Calculated properties

Task: estimate the RPBE result for Mg at a Σ = 13 (431)[-111] symmetric tilt GB in body-centred cubic Mo (A = 1.01 nm² per solute) (remark: only its sign in r2SCAN was checked against measurements).
Answer: Rice-Wang change in the work of separation per solute atom (negative if embrittling) (solute at its most stable site on either fracture surface) -1.20 eV

Q: What does RPBE give for the fcc Cu Σ27(115)[1-10] symmetric tilt grain boundary with a solute Mn atom (A = 1.00 nm² per solute) (remark: only its sign in r2SCAN was checked against measurements)?
A: The Rice-Wang change in the work of separation per solute atom (negative if embrittling) (solute at its most stable site on either fracture surface) is 0.18 eV.

Q: What does RPBE give for Co impurity in the Σ7 (0001) twist GB of hcp Ru (A = 1.33 nm² per solute) (remark: only its sign in r2SCAN was checked against measurements)?
A: The Rice-Wang change in the work of separation per solute atom (negative if embrittling) (solute at its most stable site on either fracture surface) is -0.02 eV.